Calculations on CaCuTeF in P4/nmm, #129 (-0.75% biaxial strain in the (001) plane) with SevenNet-0 (machine-learned potential) (remark: without LO-TO splitting) yield a maximum zone-center phonon frequency (no LO-TO splitting) of 266 1/cm.

Calculations on L12 Fe3Ga in Pm-3m with r²SCAN (remark: without LO-TO splitting) yield a maximum zone-center phonon frequency (no LO-TO splitting) of 309 1/cm.

With GGA-PBEsol, we obtain for Ba₂RuRhGe₂ in P4̄m2, #115 (-1% uniaxial strain along [100]) (remark: without LO-TO splitting) a maximum zone-center phonon frequency (no LO-TO splitting) of 262 1/cm.

Calculations on antiperovskite Sr₃SnO (-1.2% biaxial strain in the (001) plane) with r²SCAN (remark: without LO-TO splitting) yield a maximum zone-center phonon frequency (no LO-TO splitting) of 270 1/cm.